Simulation summary

crystal  symmetry  case  method  remark  computed Eg [eV]
ScInN2  P4/mmm  -  RPBE  -  0.4
InGa5As6  Pmm2  [001], [100] shear strain component = +2.25%  LDA  doubtful: the gap is so narrow that the bands may be crossed or inverted  0.1
Si5GeN8  Pm  (001) biaxial strain, ε = +3%  PBEsol  -  3.5
Ni3Sb2PCl  C2  -  r²SCAN+rVV10+SOC  -  0.0